Computed values

Within RPBE, a (110)-oriented tetragonal zirconium monosulfide surface in P4/nmm, #129 (7.7 Å thick film) (remark: doubtful: it includes the strain energy of another functional's geometry) is found to have a surface energy per unit area of 0.51 J m⁻².

The (110) surface of LiBi in P4/mmm (18.8 Å film) was studied in AM05 (remark: doubtful), where its surface energy per unit area equals 0.46 J m⁻².

Within PBEsol+D3(BJ), the (110) surface of zinc-blende ZnSe in F-43m (8.0 Å film) is found to have a surface energy per unit area of 0.72 J m⁻². As measured, it has a surface energy of 0.6 J/m² ((110) face, fracture energy, fracture experiments).

a (10-10)-oriented hexagonal LiCu2Sn surface in P6_3/mmc, #194 (7.3 Å thick film) was studied in PET-MAD-S 1.6 (machine-learned potential), where its surface energy per unit area equals 1.51 J m⁻².

a (11-20)-oriented rhombohedral nickel trialuminide surface in R-3m, #166 (5.6 Å thick film) was studied in vdW-DF-cx (remark: doubtful: it includes the strain energy of another functional's geometry), where its surface energy per unit area equals 1.56 J m⁻².

The (11-20) surface of GaAlNAs in P3m1 (7.2 Å film) was studied in DFT (r2SCAN), where its surface energy per unit area equals 0.13 J m⁻².

Within DFT-LDA, a (101)-oriented tetragonal PdPb2 surface in I4/mcm, #140 (8.9 Å thick film) is found to have a surface energy per unit area of 0.80 J m⁻².

Within DFT (PBEsol), a (001)-oriented orthorhombic iron diantimonide surface in Pnnm, #58 (8.3 Å thick film) (remark: doubtful: it includes the strain energy of another functional's geometry) is found to have a surface energy per unit area of 1.17 J m⁻².